First-principles data

| Crystal | Symmetry | Case | Functional | Remark | Isotropic ¹⁷O hyperfine constant A_iso [MHz] | Axial component of the ¹⁷O hyperfine tensor, (A∥ − A_iso)/2 [MHz] | CQ(¹⁷O) [MHz] | η | N↑ − N↓ in the atom's Voronoi cell [electrons] | l = 0 projected spin population in the atom's PAW sphere [electrons] |
|---|---|---|---|---|---|---|---|---|---|---|
| HfO2 | Pca21 | Sc on Hf's site next to Si on Hf's site, charge 0, spin 1/2, about C1 symmetry, nucleus: O with 1 Si at 1.86 Å and 2 Hf at 2.09 to 2.21 Å, 2.28 Å from the atom with the most spin | HSE06 | a lower, rearranged state exists; the electron may be partly the host's own | -38.6 | -30.1 | -2.94 | 0.32 | 0.175 | 0.006 |